DFT results

The etch step (*O)2SiF2 + CHF3(g) → (*O)SiF3 + *OCHF2 (CHF3 breaking the Si-O back bond) on F-terminated α-quartz SiO₂(0001) (9.7 F/nm²) (simulation box with 1.44 nm² in-plane area) was studied in r²SCAN+rVV10 (remark: this method missed its lab check on barriers), where its activation energy from the adsorbed state equals 2.88 eV, its transition-state energy relative to the separated reactants equals 2.65 eV, its backward barrier equals 1.59 eV and its overall energy barrier (largest rise from any state to a later one) equals 2.88 eV.

Within r²SCAN+rVV10, the reaction SiH2(g) + H* → SiH3* (insertion in a surface bond) at a surface Si atom on H-terminated Si(001)-(2×1) under −3.0% biaxial strain (slab model with a 2.22 nm² lateral cell) (remark: not checked against measurements; no saddle was found; the barrier from the intact adsorbed state is unknown) is found to have a reaction barrier referenced to the starting point of the path of 0.00 eV.

Within rev-vdW-DF2//r²SCAN+rVV10, the etch step (*Si)2GeF2 + HF(g) → (*Si)GeF3 + *SiH (HF breaking the Ge-Si back bond; once the site has reacted with 1 HF) on Si0.5Ge0.5(100)-(2×1), with one H on each dimer atom (at a site where one Ge atom starts bonded to F at 1.74, F at 1.76, Si at 2.39, Si at 2.39 Å, 1.22 nm² cell) (remark: r2SCAN+rVV10 missed its lab check on barriers; one random arrangement of the alloy) is found to have an activation energy from the adsorbed state of 1.85 eV, a transition-state energy relative to the separated reactants of 1.45 eV and a barrier height for the reverse reaction of 1.66 eV.

The reaction Mo(cht)(CO)3 → Mo(cht)(CO)2* + CO (Mo(cht)(CO)3 = tricarbonyl(cycloheptatriene)molybdenum) on amorphous Si₃N₄ surface with 4.3 NH₂ nm⁻² and 4.3 NH nm⁻² (1.16 nm² of surface per supercell) was studied in ωB97M-V//r²SCAN+rVV10 (remark: r2SCAN+rVV10 missed its lab check on barriers; its edge-sharing tetrahedra may be unusually reactive; one patch of a glass that a learned potential made; the slab has a lower form), where its activation barrier from the adsorbed state equals 1.51 eV and its transition-state energy relative to the separated reactants equals 0.54 eV.